DD-PBE0 gives interstitial H in amorphous InGaZnO4 of low density (5.24 g/cm³) (168-atom sample no. 3, Fermi level at the conduction band minimum, against ½H2) (remark: a learned potential made the glass; not checked against measurements) a formation energy at the most stable site in charge state +1 of -0.68 eV, a formation energy at the energetically preferred site for net charge -1, taking only the hydride form for the -1 state of -0.28 eV and an energy of formation at the most favourable site as a hydroxyl group with two neighbouring trapped electrons (charge -1) of -1.27 eV.